Calculated properties

Calculations on monoclinic Co2Sc2Zr3 (space group #12) (at 1.5 GPa) with r2SCAN yield a cell parameter a of 11.04 Å, a lattice parameter b of 3.306 Å, a cell length c of 8.096 Å, a D_calc of 5.927 g/cm³, an average distance from each atom to its closest neighbor of 2.581 Å and a minimum first-shell coordination distance d_min of Zr of 2.523 Å. Calculations on orthorhombic B3InN3P (space group #38) (at 4 GPa) with PBEsol yield a cell parameter a of 2.595 Å, a lattice parameter b of 8.286 Å, a cell length c of 9.592 Å, a D_calc of 3.547 g/cm³, an average distance from each atom to its closest neighbor of 1.558 Å and a minimum first-shell coordination distance d_min of In of 2.193 Å. With HSE06, we obtain for tetragonal N5O2Ta2Y3 (space group #139) (at 15 GPa) a cell parameter a of 3.926 Å, a cell length c of 19.31 Å, a D_calc of 8.153 g/cm³, an average distance from each atom to its closest neighbor of 2.070 Å, a minimum first-shell coordination distance d_min of N of 1.939 Å and a maximum first-shell N–neighbour separation r_max of 1.970 Å. Calculations on monoclinic In7Pt4Rh2Sn (space group #6) ([100] axis strained uniaxially by -1.6%) with r2SCAN yield a cell parameter a of 7.104 Å, a lattice parameter b of 4.229 Å, a cell length c of 9.981 Å, a D_calc of 10.89 g/cm³, an average distance from each atom to its closest neighbor of 2.692 Å and a minimum first-shell coordination distance d_min of Rh of 2.721 Å.